Calculated properties

Crystal & Space group & Case & Theory & Surface energy [J/m2] \\
\hline
(11$\bar{2}$0) ScCu$_{4}$P$_{2}$ surface & R$\bar{3}$m, rhombohedral & 5.9 Å thin film & r2SCAN+rVV10 & 1.51 \\